Computed values

Task: estimate the PET-OMAD-S (machine-learned potential) result for MoIr3Al2 in P4/mmm.
Answer: formation enthalpy -0.69 eV/atom

Task: estimate the BLYP result for HfCrSi in Pnma, orthorhombic (remark: doubtful: it includes the strain energy of another functional's geometry).
Answer: formation enthalpy -0.40 eV/atom

Task: estimate the DFT-PBEsol result for beta-FeB in Pnma.
Answer: formation enthalpy -0.43 eV/atom
In the lab, it shows a formation enthalpy of -71.1 kJ/mol (orthorhombic, 298.15 K).

Task: estimate the DFT-r2SCAN result for Bi₂Pd in Fm3̄m, cubic.
Answer: formation enthalpy -0.21 eV/atom

Task: estimate the DFT-r2SCAN result for SrAg2Te2 in C2/c.
Answer: formation enthalpy -0.81 eV/atom

Task: estimate the DFT-PBEsol result for MnFe6Co7 in P2/m.
Answer: formation enthalpy 0.04 eV/atom

Q: What does DFT (LDA) give for CoPt3 in P4/mmm (remark: doubtful: it includes the strain energy of another functional's geometry)?
A: The formation enthalpy is -0.01 eV/atom.

Task: estimate the SOGGA result for FeCoNi₄ in Pmm2, orthorhombic (remark: doubtful: it includes the strain energy of another functional's geometry).
Answer: formation enthalpy -0.02 eV/atom

Task: estimate the PET-OMat-S (machine-learned potential) result for MnRh₆CdIn₄ in Cmmm, orthorhombic.
Answer: formation enthalpy -0.34 eV/atom

Q: What does TM give for IrAl2 in P-62m (remark: doubtful: it includes the strain energy of another functional's geometry)?
A: The formation enthalpy is -0.72 eV/atom.

Task: estimate the r2SCAN+D3(BJ)+SOC result for Sc3HfC2S2 in P3m1 (remark: doubtful: it includes the strain energy of another functional's geometry).
Answer: formation enthalpy -1.65 eV/atom

Q: What does DFT-PBEsol give for TiRh₅Ga₄ in P4/mmm, tetragonal?
A: The formation enthalpy is -0.73 eV/atom.

Task: estimate the BLYP result for Ba₂YO₃F in P4/nmm, tetragonal.
Answer: formation enthalpy -3.51 eV/atom

Task: estimate the MACE-MPA-0 (machine-learned potential) result for IrIn₂O₆ in Pnnm, orthorhombic.
Answer: formation enthalpy -1.25 eV/atom

Task: estimate the r2SCAN+D3(BJ) result for GeSSe in P21/c.
Answer: formation enthalpy -0.38 eV/atom

Q: What does rev-vdW-DF2 give for a 2D slab of SnZnSSe in R3m, rhombohedral (1 ML)?
A: The formation enthalpy is -0.46 eV/atom.

Task: estimate the DFT-PBEsol result for MgZn₂S₂Te in Imm2, orthorhombic.
Answer: formation enthalpy -0.79 eV/atom

Q: What does DFT-PBEsol give for Ni₃Sb in Pm3̄m, cubic?
A: The formation enthalpy is -0.18 eV/atom.
When Ni3Sb (δ, Pmmn) is measured, the formation enthalpy is -75.3 kJ/mol.

Q: What does OFR2 give for Y₂ScWHf₃N₈ in C2/m, monoclinic (remark: doubtful: it includes the strain energy of another functional's geometry)?
A: The formation enthalpy is -1.74 eV/atom.

Task: estimate the MACE-MPA-0 (machine-learned potential) result for Tl₆AsPO₈ in P3, trigonal.
Answer: formation enthalpy -1.45 eV/atom

Task: estimate the DFT-HSE06 result for Cu₄Ni in I4/m, tetragonal.
Answer: formation enthalpy 0.05 eV/atom

Q: What does DFT-PBEsol give for RuCo₄Al₂Si₃ in Amm2, orthorhombic?
A: The formation enthalpy is -0.64 eV/atom.

Task: estimate the DFT (LDA) result for CuGaGe in F-43m (remark: doubtful: it includes the strain energy of another functional's geometry).
Answer: formation enthalpy -0.01 eV/atom

Q: What does DFT-PBEsol give for ScHfZnIn in P4mm?
A: The formation enthalpy is -0.31 eV/atom.

Task: estimate the DFT-HSE06 result for Li₃MgW₂Pd₁₈ in I4mm, tetragonal.
Answer: formation enthalpy -0.31 eV/atom

Task: estimate the DFT-PBEsol result for ScPdSi in Pnma, orthorhombic.
Answer: formation enthalpy -1.04 eV/atom

Q: What does DFT-r2SCAN give for Zr₂NiS₄ in Cm, monoclinic?
A: The formation enthalpy is -1.59 eV/atom.

Task: estimate the DFT-HSE06 result for Ca₃CuN₂O in P4/mmm, tetragonal (remark: doubtful: it includes the strain energy of another functional's geometry).
Answer: formation enthalpy -1.15 eV/atom

Q: What does DFT-r2SCAN give for NaAg₂InCl₆ in R3, rhombohedral?
A: The formation enthalpy is -1.23 eV/atom.

Task: estimate the DFT-PBEsol result for Mn4Rh8AlSi3 in Pm-3m.
Answer: formation enthalpy -0.62 eV/atom

Q: What does OFR2 give for TaNbN in P3̄m1, trigonal (remark: doubtful: it includes the strain energy of another functional's geometry)?
A: The formation enthalpy is -0.96 eV/atom.

Task: estimate the SevenNet-l3i5 (machine-learned potential) result for NiAg5Au2In16 in I222.
Answer: formation enthalpy -0.09 eV/atom